First-principles data

Compound & Space group & Case & Theory & Remark & Result \\
\hline
ordered Hf$_{0.5}$Zr$_{0.5}$O$_{2}$ & No. 7 & scandium substitutional on hafnium (Sc$_{\mathrm{Hf}}$), polar orthorhombic phase, Hf and Zr in alternate (001) planes, charge +1, spin 1, about C1 symmetry, nucleus: Zr with 7 O at 2.10 to 2.24 Å, 2.16 Å from the atom with the most spin & HSE06 hybrid DFT & a lower, rearranged state exists & ⁹¹Zr quadrupole coupling constant C$_{Q}$ 16.7 MHz; η$_{Q}$ 0.20; atomic spin population (Voronoi partitioning) -0.014 electrons; s-orbital spin population in the atom's PAW sphere -0.003 electrons; site-projected net spin of p character (PAW sphere) -0.001 electrons; d-projected spin magnetization within the atom's PAW sphere -0.010 electrons \\
monoclinic zirconia & No. 14 & defect pair of a niobium substitutional on zirconium and a carbon substitutional on oxygen (Nb$_{\mathrm{Zr}}$–C$_{\mathrm{O}}$), charge -2, spin 1/2, on the O site with 4 Zr at a mean 2.21 Å, about C1 symmetry, nucleus: Zr with 7 O at 2.06 to 2.27 Å, 3.46 Å from the atom with the most spin & DD-PBE0 on HSE06 geometries & not checked against measurements & ⁹¹Zr quadrupole coupling constant C$_{Q}$ -21.3 MHz \\